compound, space group, case, method, remark, result, observed
CoFeCaC2, I-4m2, -, MS1, -, N(E) within ~0.4 eV of E_F 0.392 states/eV per atom, -
NbTi3Si3Ge, Pm, "neutral Nb vacancy, 32-atom cell", HSE06, "doubtful: the cell, or its vacuum, may be too small for this result", N(E) within ~0.4 eV of E_F 0.360 states/eV per atom, -
Pt4LaCa, F-43m, "V_Pt^0 center, 24 atoms per supercell", MS1, -, N(E) within ~0.4 eV of E_F 0.582 states/eV per atom, -
Ti3Nb3Rh4Cu4Al2, Fmm2, -, SCAN, -, N(E) within ~0.4 eV of E_F 0.728 states/eV per atom, -
TaWMo6, P4/mmm, "neutral Ta-on-Mo antisite (site 3 of 3), 32-atom cell", r2SCAN-L, -, N(E) within ~0.4 eV of E_F 0.489 states/eV per atom, -
Rh7Mo, Fm-3m, "Rh_Mo^0 center, 32 atoms per supercell", PBEsol, -, N(E) within ~0.4 eV of E_F 1.197 states/eV per atom, -
Hf2CoNiSi2Ge2, Pm, -, r2SCAN, -, N(E) within ~0.4 eV of E_F 0.386 states/eV per atom; alloy formation enthalpy from the Pm parent compounds Hf2CoNiSi4 and Hf2CoNiGe4 12.56 meV per atom, -
Mo4CP, I422, -, r2SCAN+rVV10, -, N(E) within ~0.4 eV of E_F 0.637 states/eV per atom; alloy formation enthalpy from the I4/mcm parent compounds Mo2P and Mo2C 123.1 meV per atom, -
Au2KAsO4, I-42m, -, SCAN, -, N(E) within ~0.4 eV of E_F 0.201 states/eV per atom, -
Zn2BaGeSi, I4mm, "Zn_Si^0 center, 25 atoms per supercell", PBEsol, -, N(E) within ~0.4 eV of E_F 0.226 states/eV per atom, -
MoNbSeTe3, P3m1, "Ta_Nb center, substituted fraction x = 1/4", PBEsol, -, N(E) within ~0.4 eV of E_F 0.541 states/eV per atom; net spin magnetisation per cell 0.000 Bohr magnetons; maximum local spin moment 0.000 Bohr magnetons, -
Hf8CN7, P2/m, "V_N^0 center (site 1 of 5), 32 atoms per supercell", PBEsol, -, N(E) within ~0.4 eV of E_F 0.251 states/eV per atom, -
Ru5Mo, Amm2, "W_Mo center, substituted fraction x = 1/6", r2SCAN+SOC, -, N(E) within ~0.4 eV of E_F 0.838 states/eV per atom, -
BiCu, -, "In_Bi center (11-fold site) in a sheet, substituted fraction x = 1/16", r2SCAN+SOC, -, N(E) within ~0.4 eV of E_F 0.304 states/eV per atom, -
GaAuSc, P31m, "Li_Au center (next to 6 Ga and 3 Sc), substituted fraction x = 1/9", HSE06, -, N(E) within ~0.4 eV of E_F 0.251 states/eV per atom, -
Ti3Ir4In, P4/mmm, "neutral In vacancy, 32-atom cell", HSE06, -, N(E) within ~0.4 eV of E_F 0.382 states/eV per atom, -
tetragonal CuSrO2, -, -, PBEsol, -, N(E) within ~0.4 eV of E_F 0.208 states/eV per atom, -
PdSr2(001), Pnma, 9.6 Å slab, r2SCAN, -, N(E) within ~0.4 eV of E_F 0.646 states/eV per atom, -
La8SiGe5, I-4, "As substituting for Ge (site 2 of 2), 1 in 10", r2SCAN, -, N(E) within ~0.4 eV of E_F 0.572 states/eV per atom, -
SnPt2Y2, P4/mbm, "Ni_Pt center, substituted fraction x = 1/12", r2SCAN, -, N(E) within ~0.4 eV of E_F 0.469 states/eV per atom, -
tavorite-type HFeSO5, -, -, PBEsol, "not the ground state; doubtful: the moment doesn't fit the electron count, so bands are partly filled on this k-mesh", N(E) within ~0.4 eV of E_F 0.362 states/eV per atom; spin polarisation in the vicinity of the Fermi level -69.12 %; maximum local spin moment 3.858 Bohr magnetons, "HFeSO5 (Pnma): ordered moment 4.55 μB (for Fe, 4.2 K, neutron powder diffraction)"
Nb3Ru4Al, P4/mmm, "neutral Nb-on-Al antisite, 32-atom cell", r2SCAN, -, N(E) within ~0.4 eV of E_F 0.735 states/eV per atom, -
PdPt6Mg, Fm-3m, -, HSE06, -, N(E) within ~0.4 eV of E_F 0.745 states/eV per atom, -
CrMo5Ti2N8, P3m1, -, AM05, -, N(E) within ~0.4 eV of E_F 0.530 states/eV per atom; maximum local spin moment 0.004 Bohr magnetons, -